Calculated properties

1. Sr3Ce2UN6 in C2/m: r2SCAN meta-GGA calculated band gap 0.00 eV
2. tetragonal MgPd2Sb in P4/mmm: r2SCAN meta-GGA 4d orbital population per Pd atom (occupied states) 9.5, Pd 4d-band center vs. EF (occupied states) -3.30 eV, 5s orbital population per Sb atom (occupied states) 1.7, Sb 5s-band center vs. EF (occupied states) -9.99 eV, 5p orbital population per Sb atom (occupied states) 3.7, Sb 5p-band center vs. EF (occupied states) -4.20 eV